First-principles data

According to r2SCAN+rVV10, Si(100)-(2×1) surface with every dimer terminated by one H per atom, loaded with 2.5 HCl/nm² (periodic surface cell, 1.18 nm² in area) (remark: a rebuilt layer, which a real surface needn't reach) has a mean QTAIM (Bader) atomic charge of added Cl bonded to 1 Si of -0.78 e and a mean Cl-Si bond distance for added Cl coordinated to 1 Si of 2.065 Å.
At the HSE level, F interstitial in 3:1:1 (In:Ga:Zn) amorphous In-Ga-Zn oxide (site where it relaxes to a fluoride ion in the -1 charge state, F coordinated to Ga (2.13 Å) and In (2.13 Å), Fermi level at the CBM, relative to ½F₂) (remark: a learned potential made the glass; not checked against measurements; one site in one model) shows an E_f (q = -1) of -2.41 eV.